Calculations on H2 adsorbed on a full inhibitor layer of butylamine (bound by BuNH2 → C4H10N* + ½ H2; 5.6 per nm²) on bare (100) face of TiN (A = 1.78 nm² per cell) with optB88-vdW//r2SCAN+rVV10 (remark: r2SCAN+rVV10 missed its lab check on layers' densities and losses) yield a molecular adsorption energy (negative if bound) of -0.04 eV.
Calculations on the reaction O-H* + Ru(C6H6)(chd) → O-Ru(chd)(C6H6·H)* (Ru(C6H6)(chd) = (benzene)(1,3-cyclohexadiene)ruthenium) on OH- and NH-terminated β-Si3N4(0001) (6.0 OH/nm², 6.0 NH/nm²) (in-plane cell area 1.50 nm², pressure of the gas 10 Pa) with transition-state theory on optB88-vdW//r2SCAN+rVV10 (remark: r2SCAN+rVV10 missed its lab check on sticking probabilities; a lower path may exist; the product can fall back, so it assumes a further step that takes 1 s; the slab has a lower form; with estimated vibrations) yield a log10 of the net rate per site in s⁻¹, ignoring competing reactions (150 °C) of -17.4, a log10 of the net rate per site in s⁻¹, ignoring competing reactions (250 °C) of -17.0, a log10 of the net rate per site in s⁻¹, ignoring competing reactions (350 °C) of -16.6 and a log10 of the net rate per site in s⁻¹, ignoring competing reactions (450 °C) of -16.4.